Simulation summary

When the (210) orthorhombic RhIrB surface (#62) is calculated with r²SCAN, the surface energy is 2.14 J/m2. When the (201) orthorhombic CoAl6 surface (#63) (spin-unpolarized) is calculated with r2SCAN+rVV10 (remark: perhaps lowered by a distortion), the surface energy is 1.23 J/m2. When the (101) surface of Fe8Co2Ga (C2/m) is calculated with r²SCAN, the surface energy is 2.42 J/m2. When the (010) orthorhombic BaSbO2Br surface (#63) is calculated with r2SCAN+rVV10 (remark: may be polar), the surface energy is 1.25 J/m2. We ran r²SCAN on the (01-12) rhombohedral LuBiO3 surface (#161) and found that its surface energy is 0.78 J/m2. We ran r2SCAN+rVV10 on the (110) surface of Ca3PN (Pm-3m) (remark: may be polar) and found that its surface energy is 1.89 J/m2. We ran r2SCAN+rVV10 on the (001) tetragonal MgNiIn4 surface (#123) (spin-unpolarized) and found that its surface energy is 0.79 J/m2. When the (12-32) rhombohedral Sr4FeO6 surface (#167) is calculated with r²SCAN, the surface energy is 0.84 J/m2. We ran r²SCAN on the (10-17) rhombohedral V3MoO6 surface (#155) and found that its surface energy is 1.73 J/m2. When the (201) monoclinic Be2Sn2AsP3 surface (#5) is calculated with r2SCAN+rVV10, the surface energy is 1.17 J/m2. We ran r2SCAN+rVV10 on the (001) surface of AgCdVO4 (Pnma) and found that its surface energy is 0.90 J/m2. We ran r²SCAN on the (11-20) hexagonal DyMgPd surface (#189) and found that its surface energy is 1.08 J/m2. When the (001) surface of Ti2AlGe3 (Amm2) is calculated with r2SCAN+rVV10, the surface energy is 1.39 J/m2. We ran r²SCAN on the (100) orthorhombic barium lanthanum indate surface (#29) and found that its surface energy is 0.68 J/m2. When the (011) orthorhombic CoPtAl surface (#63) is calculated with r²SCAN (remark: perhaps lowered by a distortion), the surface energy is 1.85 J/m2. When the (201) surface of HfRhSi (Pnma) is calculated with r²SCAN, the surface energy is 2.38 J/m2. When the (210) cubic trichromium silicide surface (#223) is calculated with r²SCAN, the surface energy is 2.52 J/m2. We ran r²SCAN on the (211) cubic Hf4Os3Ir surface (#229) and found that its surface energy is 2.61 J/m2. When the (0001) trigonal Mg7Tl2 surface (#162) is calculated with r²SCAN, the surface energy is 0.54 J/m2. We ran r²SCAN on the (100) monoclinic Ag2GeTeS2 surface (#9) and found that its surface energy is 0.13 J/m2. We ran r2SCAN+rVV10 on the (0001) surface of Mg2Ni2Sn (P-3m1) (no spin) and found that its surface energy is 1.09 J/m2. We ran r2SCAN+rVV10 on the (001) triclinic CsAs2Te4 surface (#2) and found that its surface energy is 0.21 J/m2. We ran r²SCAN on the (110) cubic PdSbAs surface (#198) and found that its surface energy is 0.95 J/m2. When the (231) tetragonal TcIr4 surface (#87) is calculated with r²SCAN, the surface energy is 3.01 J/m2. We ran r²SCAN on the (111) B2 TiFe surface (spin-unpolarized) and found that its surface energy is 3.25 J/m2. We ran r²SCAN on the (015) orthorhombic TiTa6W5 surface (#38) and found that its surface energy is 3.00 J/m2. We ran r2SCAN+rVV10 on the (101) tetragonal Ba2Bi surface (#139) and found that its surface energy is 0.52 J/m2. We ran r2SCAN+rVV10 on the (11-20) rhombohedral Ba2BiNbO6 surface (#148) (remark: may be polar) and found that its surface energy is 1.29 J/m2. When the (310) orthorhombic Hf2Sb3Te surface (#58) is calculated with r2SCAN+rVV10, the surface energy is 0.81 J/m2. We ran r²SCAN on the (111) trirutile copper(II) tantalate surface (remark: may be polar) and found that its surface energy is 1.11 J/m2. We ran r²SCAN on the (101) monoclinic Sc3Hf3N5 surface (#12) and found that its surface energy is 1.59 J/m2. We ran r²SCAN on the (010) orthorhombic La2Fe2Se5 surface (#36) and found that its surface energy is 0.40 J/m2.